DFT results

According to r²SCAN+rVV10, a ferroelectric Pca2_1 HfO$_{2}$(001) film sandwiched between Ti-terminated TiN(111) electrodes under short-circuit conditions (8 cation planes thick, rock-salt TiN strained to fit the film, abrupt single-domain model, polarization counted from cubic fluorite, with 1/2 O removed for each outermost cation at its top interface, at the bottom electrode) (remark: this method missed its lab check; includes any change in the interface's bonding) has an effective screening length λ$_{eff}$ of -0.022 Å. At the r²SCAN+rVV10 level, a ferroelectric Pca2_1 Hf$_{0.5}$Zr$_{0.5}$O$_{2}$(001) film sandwiched between Ti-terminated TiN(111) electrodes under short-circuit conditions (8 cation planes thick, ordered alloy, rock-salt TiN strained to fit the film, abrupt single-domain model, polarization counted from cubic fluorite, with 1/2 O added for each outermost cation at its top interface, at the bottom electrode) (remark: this method missed its lab check; includes any change in the interface's bonding) shows an effective screening length λ$_{eff}$ of 0.042 Å.